Computed values

[HSE06 hybrid DFT] bixbyite indium(III) oxide (Ia-3), Cd on the In site, charge 0, spin 1/2, on the In site with 6 O at a mean 2.19 Å, about C2 symmetry, nucleus: Cd with 6 O at 2.14 to 2.35 Å, part of the defect, 2.14 Å from the atom with the most spin (remark: the isotropic part lacks core polarization): smallest-magnitude principal value of the ¹¹¹Cd hyperfine tensor = 588 MHz, intermediate-magnitude principal value of the ¹¹¹Cd hyperfine tensor = 592 MHz, largest-magnitude principal value of the ¹¹¹Cd hyperfine tensor = 743 MHz